Calculated properties

crystal, symmetry, case, functional, result
intermetallic SrMg2Bi2, P-3m1, holes, HSE06 + spin-orbit coupling, Seebeck coefficient S at T = 300 K and doping concentration 1e+18 cm⁻³ 384 μV/K; Seebeck coefficient S at T = 300 K and doping concentration 1e+19 cm⁻³ 196 μV/K; Seebeck coefficient S at T = 300 K and doping concentration 1e+20 cm⁻³ 61 μV/K
CeRhAs, Pnma, -, r2SCAN, average phonon frequency 128 cm-1; Debye temp. (from avg. phonon frequency) 245 K; largest frequency gap in the phonon band structure 48 cm-1; ZPVE 23.8 meV per atom; specific isochoric heat capacity cv at T = 298 K 0.226 J/g·K